DFT results

Task: estimate the DFT (r2SCAN) result for Ni5InBi2 (I4/mmm).
Answer: ΔHf 0.02 eV atom⁻¹

Q: What does r²SCAN+rVV10 give for VO2F·H2O (P1)?
A: The ΔHf is -1.99 eV atom⁻¹.